Calculated properties

| Crystal | Method | Specific grain boundary resistance [fΩ m²] |
|---|---|---|
| (10-14) ruthenium grain boundary in its second structural form with S occupying the spacious substitutional site | r2SCAN (our DFT code, on a learned potential's structure) | 0.6453 |
| a Σ13(510) grain boundary in Mo with C in hole 1 and C in hole 3 | LDA (CP2K, unrelaxed, basis: double-ζ polarised) | 0.8365 |
| S-doped Mo Σ3(110) twist GB (dopant on the small-volume substitutional site) | r2SCAN (CP2K, on a learned potential's structure, mesh ang: 36, transmission mesh ang: 180) | 0.9675 |
| Σ17(530) copper boundary in its second atomic arrangement | LDA (CP2K, unrelaxed, minimal basis) | 0.2008 |